* α-quartz SiO2 (P3221), Ge on Si's site next to Sn on Si's site, net spin 1 μB at charge -1 and 0 μB at charge -2: r2SCAN meta-GGA (remark: the same atoms are lower as another defect; such energies were too low in their lab check) vertical optical transition energy for electron ionization at q = -2 2.53 eV, vertical transition energy for radiative hole capture, initial charge state -2 4.08 eV
* Ge(111):H (1 H per top Ge), etch step (*Ge)SiHCl2 → *GeH + SiCl2(g) (SiCl2 leaving), 1.25 nm² slab model: HSE06-D3(BJ)//r²SCAN+rVV10 with a CCSD(T) cluster correction (remark: r2SCAN+rVV10 missed its lab check on barriers) energy barrier 2.32 eV, overall energy barrier (largest increase from any state to a subsequent one, including desorption) 2.32 eV
* Ru atom inserted into amorphous TiSi2O6, net charge +3, mean of per-cell minimum-energy sites: r2SCAN meta-GGA (remark: a learned potential made the glass) Ru Bader charge 1.58 e, total spin moment of the cell 1 Bohr magnetons
* amorphous multicomponent oxide with In, Ga and Zn cations in a mole ratio of 10:1:1, O atom (bonded to 2 In and 2 Ga; to 2 Ga and 1 Zn without the defect; 2.22 Å from the defect) at an O vacancy with one H 3.3 Å away (charge -1; as H on metal; the missing O was bonded to 2 Ga and 1 Zn; the metals nearest to the vacant site are Ga at 1.6 Å, In at 2.0 Å, Ga at 2.2 Å, Zn at 3.3 Å and In at 3.7 Å): r2SCAN meta-GGA (remark: such values missed their lab check; a learned potential made the glass; it may ionize in a larger cell; metals trap two of the electrons, and in HSE06 such forms are almost never as stable as charge +1; includes a lasting rearrangement of the glass) ¹⁷O quadrupolar coupling constant C_Q 3.97 MHz, quadrupolar asymmetry 0.27
* indium gallium oxide (amorphous, 1 In per 5 Ga), O atom (neighbours Ga at 1.86 Å (which has 4 O), Ga at 1.91 Å (4 O), Ga at 2.03 Å (4 O); 1.69 Å from the defect) at an O vacancy (charge +2; the missing O was bonded to 3 Ga; nearest metals Ga at 2.2 Å, Ga at 2.3 Å, Ga at 2.3 Å, Ga at 3.4 Å and In at 3.4 Å): r2SCAN meta-GGA (remark: not checked against measurements; a learned potential made the glass; without the cell's charged background, about 0.2 eV higher per unit of positive charge; with the core hole its sign may differ) initial-state ΔBE(O 1s) vs. the O mean in the defect-free film 0.95 eV, initial-state ΔBE(O 1s) vs. the same atom without the defect 0.94 eV
* dimolybdenum carbide (Mo2C) (Pbcn, No. 60), solute Zr atoms, chemical potentials bounded by the elemental phases or spontaneous vacancy formation, competing compounds not considered: RPBE on r²SCAN geometries (remark: the same calculation in r2SCAN missed its lab check) equilibrium activation energy for diffusion by the Mo vacancy mechanism, relative to its most stable site (Mo-rich limit) 5.00 eV, activation energy for Mo-vacancy-mediated diffusion at equilibrium under C-rich conditions, referenced to the most stable site 4.73 eV
* amorphous Ta2O5 surface at a coverage of 4.7 OH per nm², C atom (in C5H16NSi, which has no bond to the surface; bonded to 3 H and Si; one of 3 alike) of reacted SiMe3(NMe2) (turned into C5H16NSi (with H from the slab, with no bond to the surface)), areal coverage of 0.79 per square nanometer: PBEsol ΔSCF on r²SCAN+rVV10 geometries (remark: not checked against measurements; one small patch, and a learned potential made the glass; the surface is metastable, as it has a lower form; other products may be lower) C 1s core-level shift (CLS) from the C site with 3 H and one Si as nearest neighbors in an isolated DMATMS molecule 0.03 eV
* zircon-type hafnium orthosilicate, Ti_Hf-P_Si, charge 0, spin 1/2, about C2v symmetry, nucleus: O with 1 Si at 1.63 Å, 1 Ti at 2.09 Å and 1 Hf at 2.21 Å, 2.09 Å from the atom with the most spin, mean of 2 alike: PBEsol on HSE06 geometries ¹⁷O isotropic hyperfine coupling constant 6.59 MHz, ¹⁷O dipolar hyperfine coupling T (A∥ = a_iso + 2T) -1.29 MHz, Voronoi spin population of the atom 0.016 electrons
* Si(100)-(2×1):H,NH2 with one of each on every dimer and all NH2 along the same edge of the row, Si atom (bonded to 4 Cl, and to N of the surface) of intact adsorbed SiCl4, areal coverage of 0.85 per square nanometer: r²SCAN on r²SCAN+rVV10 geometries (remark: less sure, as electrons probably drifted into a level that the hole pulls down) net Bader charge of the core-ionized silicon atom, core-hole charge included 2.17 e, extra electrons in the adsorbate's Bader volumes with the core hole relative to the ground state (overestimate of charge transfer) 0.39
* second intermediate state on the reaction path for Si–O bond rupture by H3PO4 in water-solvated Si(OSiH3)F2-OSiH3 (cluster model for SiO2), 6 further explicit waters, etchant at 1 mol/L, associative path; at this point: adduct: ωB97M-V/SMD//B3LYP-D4 Si(central)–O(leaving) Wiberg index 0.35, intrinsic atomic orbital partial charge on the central silicon atom 1.99 e, IAO partial charge of the leaving oxygen atom -0.84 e
* NiSi2 (Fm-3m), Ta on Ni's site: PBEsol on r²SCAN geometries (remark: not checked against measurements) solution energy of Ta relative to bulk Ta and bulk Ni 2.97 eV
* Mo(110)/a-SiO2/Mo(110) MIM structure with 1.8 added oxygen atoms per nm², Mo atom (bonded to 1 O at 2.36 Å, 8 Mo at 2.52 to 3.05 Å and 1 La at 3.10 Å; bonded to the added La; in the electrode's outer plane) at La on Mo's site (1.6 Å into the amorphous SiO2 from the electrode's outer plane) in a stack: PBEsol ΔSCF on r²SCAN geometries (remark: atoms' shifts narrowly missed their lab check; one small model of the interface; the stack has a lower, rebuilt form; includes a wider rearrangement of the stack; atoms move off their sites) Mo 3d binding energy shift with respect to the same atom without the defect -0.37 eV, Mo 3d chemical shift due to initial-state effects, relative to the same atom in the defect-free system -0.40 eV, final-state (screening) contribution to the Mo 3d binding energy shift relative to the same atom in the defect-free structure 0.03 eV
* near-interfacial N_i defect in a SiO2/Si3N4 stack, amorphous SiO2 layer, 1.2 Å away from interface 1, bonded to 1 nitrogen when the charge is +3 and to 3 silicon when it is -3: HSE06 hybrid DFT (remark: one site in one model; a metastable level; includes a wider rearrangement of the stack; the defect moves or rebonds away from this site; its depth differs with its charge; this method missed its lab check; includes rebonding) vertical charge transition level above the VBM of amorphous Si3N4 (charge -2 → -1) -0.06 eV, ionic relaxation energy in charge state -1 after a vertical transition from charge state -2 3.75 eV, ΔQ (-1/-2) 29.5 amu^½ Å
* amorphous HfO2 with 6.7 F per nm², surface Hf atom (bonded to 5 O and F, and to F of the adsorbate; 3.1 Å below the adsorbate-free surface's top heavy atom) beside intact adsorbed BF3, coverage 0.84 per nm²: PBEsol ΔSCF on r²SCAN+rVV10 geometries (remark: its lab check passed, but had no case like this; one small patch, and a learned potential made the glass; the surface is metastable, as it has a lower form; less sure for a transition metal in a compound) binding energy offset of the hafnium 4f7/2 photoemission peak from the substrate's own peak 0.84 eV
* shorted MIM structure of (001)-oriented P4mm PbTiO3 with (110)-oriented, oxygen-terminated IrO2 plates, 11 cation planes thick, ending in PbO, rutile IrO2 strained to fit the film, single domain, at the interface that the polarization points away from: r²SCAN+rVV10 (remark: not checked against measurements; an electrode reconstructed; an interface reacted) areal density of O(film)–Ir(electrode) contacts 6.6 per nm², min. contact length (film O to electrode Ir) 1.94 Å, avg. contact length, film O to electrode Ir 1.99 Å, areal density of Pb(film)–O(electrode) contacts 6.6 per nm², min. contact length (film Pb to electrode O) 2.16 Å, avg. contact length, film Pb to electrode O 2.38 Å
* scandium trialuminide (Al3Sc) (Pm-3m, No. 221), random substitution of aluminum by zinc, concentration 16% on the aluminum sublattice, 12.0 per 100 sites overall: r²SCAN on PBEsol geometries approximate relative contribution of scandium to the PDOS at E_F 69 %, approximate relative contribution of aluminum to the PDOS at E_F 22 %, approximate relative contribution of zinc to the PDOS at E_F 9 %